According to rev-vdW-DF2//r2SCAN+rVV10, the etch step I(g) → I (on its neighbour Ge), with the surface's Ge-Ge (the named bond) parted, and Ge-H formed (the first reaction of I• near the Ge-Ge dimer bond of (*Ge)2(*GeH)GeI) on Ge(100) 2×1 with both atoms of every dimer bearing one H (simulation cell with a 1.28 nm² cross-section parallel to the surface) (remark: not checked against measurements; the radical is already chemically bound; without the halogen atom's spin-orbit coupling) has an adsorption energy of the reactant in the initial state, negative when bound of -1.07 eV. According to r²SCAN, a Ga atom (with a share of the trapped electrons; neighbours O at 1.92, 1.93 and 1.96 Å; nearest metal Ga at 2.39 Å; 3.39 Å from the defect) at interstitial H (charge -1; as a hydroxyl; nearest metals Ga at 2.5 Å, Ga at 2.5 Å, Ga at 2.5 Å, Zn at 2.6 Å and Ga at 3.2 Å) in amorphous oxide of Ga and Zn in the atomic ratio 5:1 (remark: a learned potential made the glass; metals trap two of the electrons) has a s-electron gain inside the atomic sphere vs. the same atom with no defect of 0.14. At the optB86b-vdW on r2SCAN geometries level, Pt diffusion via vacancies in CuAl2 (space group I4/mcm) (initial Pt substitution on the Al sublattice with an Al vacancy, most stable pair places Pt on a Cu site, chemical-potential bounds set by the pure elements or zero vacancy formation energy, no other compounds considered) (remark: the same calculation in r2SCAN missed its lab check; diffusion in real samples may be far faster) shows an E_a for diffusion, equilibrium c_v, Cu-rich of 1.66 eV and an E_a for diffusion, equilibrium c_v, Al-rich of 1.90 eV. At the r²SCAN level, an In atom (with a share of the trapped electrons; neighbours O at 2.10, 2.30, 2.30, 2.39 and 2.43 Å; nearest metal In at 2.73 Å; 1.76 Å from the defect) at an O vacancy with one H 2.2 Å away (charge -1; as H on metal; the missing O was bonded to 1 Ga and 2 Zn; the metals nearest to the vacant site are In at 1.6 Å, In at 1.8 Å, Ga at 2.5 Å, Zn at 2.6 Å and Zn at 3.2 Å) in amorphous indium gallium zinc oxide with an atomic ratio of In:Ga:Zn = 2:1:3 (remark: such values missed their lab check, which had only other elements; a learned potential made the glass; the structure isn't a minimum in HSE06; metals trap two of the electrons, and in HSE06 such forms are almost never as stable as charge +1; includes a lasting rearrangement of the glass) shows a C_Q(¹¹⁵In) of -427 MHz and an electric-field-gradient (EFG) asymmetry η of 0.27. At the PBEsol ΔSCF on r2SCAN geometries level, a Ta–vacancy defect pair (Ta_Zr–V_O) in monoclinic ZrO2 (space group P21/c) (charge +1, on the O site with 4 Zr at 2.15 to 2.27 Å, atom: Ta with 6 O at 1.94 to 2.24 Å, part of the defect) (remark: such values missed their lab check, which had only other elements; the frozen core may make Ta's shifts 10 to 20% too large) shows a Ta 4f core-level shift with respect to Ta_Zr in the +1 charge state of -0.93 eV. At the r²SCAN level, Co at the coincidence interface of Cu(111) with O-terminated α-Al2O3(0001) (one solute atom per 0.72 nm², matched at 13:4 surface cells, rotated by 13.9°, Al2O3 strained by -4.2% and -4.2%) (remark: not checked against measurements; an idealized interface, with no sites tried inside the Al2O3; the host has moments that may be an artifact) shows a lowest segregation energy, referenced to a substitutional site in bulk Cu (negative values favour segregation) of -1.42 eV. At the HSE06 on r2SCAN geometries level, an O atom (bonded to 1 In and 3 Zn; 3.18 Å from the defect) at interstitial H (charge -1; as H on metal; nearest metals Zn at 1.7 Å, In at 1.9 Å, Zn at 2.2 Å, In at 2.5 Å and Zn at 2.9 Å) in amorphous oxide of In and Zn in the atomic ratio 1:3 (remark: such values missed their lab check; a learned potential made the glass; usually not the lowest form at this charge) shows a ¹⁷O NMR quadrupolar coupling parameter C_Q of 3.43 MHz. According to binary-encounter-Bethe (BEB) theory on G0W0 levels//ωB97X-D3(BJ), gaseous IrI(CO)3 (name: tricarbonyliodoiridium) (remark: not checked against measurements) has a total ionisation cross section σ_ion for 70 eV electrons of 20.5 Å², a total ionisation cross section σ_ion for 100 eV electrons of 20.0 Å², a total ionisation cross section σ_ion for 200 eV electrons of 16.1 Å², a total ionisation cross section σ_ion for 500 eV electrons of 9.61 Å² and a total ionisation cross section σ_ion for 1000 eV electrons of 5.87 Å². According to B3LYP-D4/C-PCM, the second transition state in the aqueous cleavage of the Si-Si bond of SiH(SiH3)2-SiH3 (a cluster model of silicon) by OH⁻ (4 further explicit waters, etchant at 1 mol/L, associative path; at this point: Si-Si breaks) has a Si–Si(leaving group) distance of 2.996 angstrom and an unsigned wavenumber of the imaginary mode of 72 cm-1. According to HSE, a C–C defect pair (C_S–C_S) in 2H-MoS2 (2H polytype, at the measured lattice, charge -1, D3h symmetry, local vibrational mode: the highest of 5, shared by the defect's C and C) has a harm. freq. of 739 cm-1. At the PBEsol on HSE06 geometries level, a Ca–Hf defect pair (Ca_Ga–Hf_Ga) in β-Ga2O3 (space group C2/m) (charge +1, spin 1/2, on the Ga site with 6 O at a mean 2.00 Å and the Ga site with 6 O at a mean 2.00 Å, about C1 symmetry, nucleus: Ga with 6 O at 1.93 to 2.07 Å, 2.07 Å from the atom with the most spin) shows a ⁶⁹Ga quadrupolar coupling constant C_Q of 10.1 MHz and an atomic spin population (Voronoi partitioning) of -0.004 electrons. At the r2SCAN on HSE06 geometries level, a Si interstitial in 3C-SiC (space group F-43m) (3C polytype, charge +3, spin 1/2, about C3v symmetry, nucleus: C with 4 Si at 1.82 to 1.90 Å, 3.65 Å from the atom with the most spin, mean of 3 alike) (remark: the cell is far too small for this state; in a test radical the isotropic part was over 25% off the all-electron value) shows an A_iso(¹³C) of 29.7 MHz and an axial component b of the carbon-13 hyperfine tensor (A∥ = a + 2b) of 0.06 MHz.